Simulation summary

* tetragonal SrPtGa3 (I4mm): DFT (PBEsol) (remark: without LO-TO splitting) highest optical phonon frequency at Γ 207 cm^-1
* CsKAgSb (P21/m), -3.6% biaxial strain in the (001) plane: MACE-MPA-0 (machine-learned potential) (remark: without LO-TO splitting) highest optical phonon frequency at Γ 187 cm^-1